## Fm-3m Au(111) on Fm-3m CaO(100)
r²SCAN+rVV10 results
remark: this method failed a lab check: work of separation
work of separation per unit area: 0.786 J/m²